crystal & space group & theory & remark & formation energy from the elements [eV per atom] & observed \\
\hline
Ba$_2$Sr$_4$N$_3$H$_3$ & #12 & PET-OMAD-S (machine-learned potential) & - & -0.63 & - \\
B27-TiB & - & DFT-LDA & doubtful: it includes the strain energy of another functional's geometry & -0.87 & formation enthalpy = -160.25 kJ/mol (298 K) \\